crystal & space group & method & result \\
\hline
LaMg11 & I41/amd & r2SCAN & smallest magnesium–magnesium separation d$_{min}$ 2.99 Å; shortest La–Mg distance 3.76 Å \\
Ca$_{2}$AgAu$_{6}$ & P$\bar{3}$m1 & r2SCAN & shortest Ag–Au distance 2.72 Å; shortest Ca–Au distance 3.12 Å \\
suredaite (PbSnS$_{3}$) & - & r2SCAN+rVV10 & shortest Sn–S distance 2.49 Å; shortest Pb–S distance 2.77 Å \\
BaSrIn2 & P4/mmm & r2SCAN & shortest Sr–In distance 3.46 Å; shortest Ba–In distance 3.76 Å \\
Na$_{2}$CdAcF$_{8}$ & Pmmm & r2SCAN & shortest Cd–F distance 2.25 Å; smallest fluorine–fluorine separation d$_{min}$ 2.35 Å; shortest Na–F distance 2.40 Å; shortest Ac–F distance 2.49 Å \\
Mn$_{2}$Pt$_{3}$Zn & P4/mmm & r2SCAN & shortest Pt–Zn distance 2.66 Å; shortest Mn–Pt distance 2.70 Å \\
Cs$_{3}$K$_{3}$Te$_{4}$Se$_{2}$ & P$\bar{6}$2m & r2SCAN+rVV10 & smallest selenium–selenium separation d$_{min}$ 2.39 Å; smallest tellurium–tellurium separation d$_{min}$ 2.83 Å; shortest K–Se distance 3.46 Å; shortest Cs–Se distance 3.56 Å \\
Ca(SH)$_{2}$ & P$\bar{3}$m1 & r2SCAN+rVV10 & shortest H–S distance 1.34 Å; shortest Ca–S distance 2.84 Å \\
Eu$_{2}$Pb & Pnma & r2SCAN & shortest Eu–Pb distance 3.26 Å \\
C$_{12}$H$_{17}$Cl$_{2}$N$_{2}$O$_{3}$Re & P1 & r2SCAN+rVV10 & shortest N–H distance 1.02 Å; shortest H–C distance 1.08 Å; shortest C–O distance 1.21 Å; shortest N–C distance 1.35 Å; shortest Re–O distance 1.68 Å; shortest H–Cl distance 2.18 Å \\
K$_{3}$Dy$_{2}$YO$_{6}$ & C2/m & r2SCAN & shortest Dy–O distance 2.30 Å; shortest Y–O distance 2.30 Å; shortest K–O distance 2.78 Å \\
tetragonal Rb2PdI2Cl4 & I4/mmm & r2SCAN+rVV10 & shortest Pd–Cl distance 2.31 Å; smallest iodine–iodine separation d$_{min}$ 2.85 Å; shortest Rb–Cl distance 3.59 Å \\
Y$_{4}$InSi$_{3}$ & Pmm2 & r2SCAN & smallest silicon–silicon separation d$_{min}$ 2.55 Å; shortest In–Si distance 2.68 Å; shortest Y–Si distance 2.95 Å \\
SrAg$_{2}$Au$_{10}$ & Fmmm & r2SCAN & shortest Ag–Au distance 2.76 Å; smallest gold–gold separation d$_{min}$ 2.78 Å; shortest Sr–Au distance 3.30 Å \\
SrGa$_{2}$Br$_{4}$ & C2/m & r2SCAN+rVV10 & shortest Ga–Br distance 2.83 Å; shortest Sr–Br distance 3.00 Å \\
Hf$_{6}$SnSb$_{2}$ & P$\bar{6}$2m & r2SCAN & shortest Hf–Sn distance 2.78 Å; shortest Hf–Sb distance 2.86 Å \\
AgTaS3 & Pnma & r2SCAN & shortest Ta–S distance 2.26 Å; shortest Ag–S distance 2.45 Å \\
Tutton salt Tl$_{2}$Cu(SO$_{4}$)$_{2}$·6H$_{2}$O & - & r2SCAN+U & shortest H–O distance 0.98 Å; shortest S–O distance 1.48 Å; shortest Cu–O distance 1.95 Å; shortest Tl–O distance 2.85 Å \\
BaCa2PbI8 & P2/m & r2SCAN+rVV10 & shortest Ca–I distance 3.12 Å; shortest Pb–I distance 3.21 Å; shortest Ba–I distance 3.39 Å \\
BaSr$_{2}$In$_{2}$ & P4/mbm & r2SCAN & shortest Sr–In distance 3.40 Å; smallest barium–barium separation d$_{min}$ 3.82 Å \\
CsOCN & Ima2 & r2SCAN & shortest C–N distance 1.19 Å; shortest C–O distance 1.22 Å; shortest Cs–O distance 3.24 Å \\
Na$_{2}$Co(PO$_{4}$)F & Pbcn & r2SCAN+U & shortest P–O distance 1.52 Å; shortest Co–O distance 2.05 Å; shortest Co–F distance 2.08 Å; shortest Na–O distance 2.28 Å; shortest Na–F distance 2.31 Å \\
Y$_{2}$RhAuIn$_{4}$ & Amm2 & r2SCAN & shortest Rh–In distance 2.73 Å; shortest Au–In distance 2.80 Å; shortest Y–Rh distance 2.98 Å; shortest Y–Au distance 3.05 Å \\
V$_{4}$SiC$_{3}$ & P6$_{3}$/mmc & r2SCAN & shortest V–C distance 2.00 Å; shortest V–Si distance 2.57 Å \\